First-principles data

Compound	Symmetry	System	Method	Remark	Result
Si–O scission in SiO₂ by F⁻(aq) with NH₄⁺(aq) (cluster model: Si(OH)F₂-OSi(OH)₃)	-	3 more waters included explicitly, 1 mol dm⁻³ etchant with its components already associated, proceeds associatively, not by the lowest path found	LC-ωPBE-D3(BJ)/SMD//B3LYP-D4	this method missed its lab check	Gibbs free energy of activation ΔG‡ at 25 °C for the greatest climb from the reactants or any previously reached minimum 62.4 kJ mol⁻¹
bare monoclinic HfO2(001)	-	S atom (bonded to 2 H, and to Hf of the surface; donating an H bond to O) of intact adsorbed H2S, coverage 0.95 per nm²	HSE06 ΔSCF on r2SCAN+rVV10 geometries	not checked against measurements; the surface is metastable, as it has a lower form; at best metastable, as a reacted form is lower	EB(S 2p3/2) − EB(S 2p3/2 of S bonded to 2 H in gas-phase H₂S) -0.62 eV
zinc-blende GaP	F-43m	Li on Ga's site, net spin 1 μB at charge -1 and 0 μB at charge -2	HISS	-	generalised configuration coordinate offset ΔQ between the -1 and -2 charge states 2.39 amu^½ Å; maximum ionic displacement between the -1 and -2 charge states 0.23 Å
wurtzite aluminum nitride	P6₃mc	Ta substituting for Al, charge +1, spin 1/2, about Cs symmetry, nucleus: Al with 4 N at 1.86 to 1.90 Å, 3.2 Å from the atom with the most spin, mean of 2 alike	DD-PBE0 on HSE06 geometries	the isotropic part lacks core polarization	²⁷Al isotropic hyperfine coupling constant 21.8 MHz; ²⁷Al dipolar hyperfine coupling b (A∥ = a_iso + 2b) 1.70 MHz